one-shot HSE06 on r²SCAN+rVV10 orbitals and geometries run on Pca2_1 HfO₂ (101) slab in vacuum (8 cation layers), top and bottom surfaces each with 3 adsorbed HCl per 36 Å² cell, polar direction c (remark: not checked against measurements; the bare film is only metastable; it may have no barrier to the lower form; sensitive to the arrangement of H; only metastable) finished: ionisation energy minus that of the adsorbate-free film (taken from the bulk valence band edge, mean of both sides) = 2.07 eV
HSE06 on r²SCAN+rVV10 geometries run on Pca2_1 Hf₀.₅Zr₀.₅O₂ (011) slab in vacuum (6 cation layers), polarization along the c axis, alternating Hf/Zr layers, OH⁻ added to the positive side and H⁺ to the negative side, 1 of each per 37 Å² surface cell (remark: not checked against measurements; the bare film is only metastable; sensitive to the arrangement of H) finished: ionisation energy minus that of the adsorbate-free film (taken from the bulk valence band edge, mean of both sides) = -0.13 eV
r²SCAN+rVV10 run on vacuum-separated ZrO₂ (111) slab containing 5 cation planes and constructed from the nonpolar orthorhombic structure (space group Pbcn), top and bottom surfaces each with 2 O swapped for as many NH per 48 Å², Miller indices of the 5.0 × 5.6 × 5.2 Å cell (remark: not checked against measurements; the Pbcn crystal isn't quite a minimum; the bare film is only metastable; it may have no barrier to the lower form; sensitive to the arrangement of H; only metastable) finished: ionisation energy minus that of the adsorbate-free film (taken from the bulk valence band edge, mean of both sides) = -0.59 eV